Sc2Co3Cu2Au2 in Fmm2, No. 42
functional: PBEsol
computed band gap: 0.00 eV

Rb2CaZn2S4 in C2/m
functional: r2SCAN
remark: doubtful
hole mass (harmonic mean over directions): 1.033 m_e

ordered BeSiP1.5As0.5 in C2, No. 5, tin dopant on a silicon site, on 1 of 16 sublattice sites
functional: PBEsol
substitution energy: 0.74 eV

MnFe6Al5 in Cmmm, (010) surface, 6.0 Å film
functional: PBEsol
surface energy: 2.35 J/m²

Engel's salt (KMgH9C2O10), neutral interstitial hydrogen, 46-atom host supercell
functional: PBEsol
net spin moment of the cell: 1 μB

Ti2PdNiSi4 in Pm, W substituting for Ti (7-fold site), 1 in 8
functional: PBEsol
substitution energy: 2.06 eV

Ru2PtNi(11-20) slab in R3m, No. 160, 5.3 Å thick layer
functional: SevenNet-0 (machine-learned potential)
surface energy: 2.39 J/m²

Nb2MoZn in P4/mmm, (110) surface, 4.6 Å film
functional: PBEsol
work function: 4.73 eV

Al3As2Sb in Pm, neutral Sb-on-As antisite (site 3 of 4), 48-atom cell, from the pure elements
functional: HSE06
defect formation energy: 0.68 eV

LaCu2BiO2Se2 in P4mm, Sb substituting for Se (site 2 of 2), 1 in 8
functional: r2SCAN
remark: doubtful
net spin moment of the cell: 0.333 μB
largest spin moment on one atom: 0.041 μB

ordered Hf0.2Zr0.8C in I4/mmm, No. 139, neutral zirconium antisite on the hafnium site, 50-atom host supercell
functional: r2SCAN
density of states within about 0.4 eV of the Fermi level: 0.125 states/eV per atom

SrBiO2Br(110) slab in P21/m, No. 11, 10.8 Å thick layer
functional: PBEsol
surface energy: 0.42 J/m²

Sr2ScPd7P3 in I-4m2, No. 119, barium dopant on a strontium site, on 1 of 4 sublattice sites
functional: r2SCAN
substitution energy: 0.51 eV

Mg2La8In in C2/m, (001) surface, 7.6 Å film
functional: r2SCAN
surface energy: 0.90 J/m²

ordered Mg2Si0.25Sn0.75 in Pm-3m, No. 221, indium dopant on a tin site, on 1 of 6 sublattice sites
functional: r2SCAN+SOC
substitution energy: 0.67 eV

Zr4AuIn3 in P4/mmm, No. 123
functional: PBEsol
bulk modulus: 112 GPa

Ni3In in Pm-3m, No. 221, manganese dopant on a nickel site, 8.33% Mn substitution
functional: PBEsol+DMFT
largest lasting moment of a d shell in the paramagnet: 3.624 μB
largest instantaneous moment of a d shell: 3.763 μB

CaTi2WO8 in C2/m, No. 12
functional: r2SCAN
volume: 12.0 Å³ per atom

Nb5Se4 in I4/m, No. 87
functional: GFN1-xTB (tight binding)
density of states within about 0.4 eV of the Fermi level: 1.430 states/eV per atom

CoGe in Pnma, (100) surface, 8.0 Å film
functional: BEEF-vdW
net moment: 0.46 μB per atom

PtNiAl2 in Fm-3m, No. 225
functional: HSE06
density of states within about 0.2 eV of the Fermi level: 0.292 states/eV per atom
mean Fermi velocity: 10.50 10⁵ m/s

K3ZrNb2O9 in P-3m1, No. 164, neutral potassium vacancy (site 1 of 2), 30-atom cell, μ_i = μ_i(pure element)
functional: MACE-MPA-0 (machine-learned potential)
defect formation energy: 4.68 eV

NbRu3Si2 in P4/mmm, No. 123, manganese dopant on a ruthenium site (13-fold site), on 1 of 12 sublattice sites
functional: PBEsol
density of states within about 0.4 eV of the Fermi level: 0.560 states/eV per atom

La2AgCu in Pmn21, No. 31
functional: HSE12
computed band gap: 0.00 eV